{"compound": "second transition state in the aqueous cleavage of the Si-C bond of Si(OH)3-CH3 (a cluster model of a low-k organosilicate) by F⁻", "system": "1 further explicit water, etchant at 1 mol/L, associative path; at this point: Si-C breaks and 2 H transfers", "method": "ωB97M-V/SMD//B3LYP-D4", "WBI(Si–C_leaving)": 0.19, "intrinsic atomic orbital partial charge on the central silicon atom [e]": 1.93, "IAO charge on the leaving C [e]": -1.07}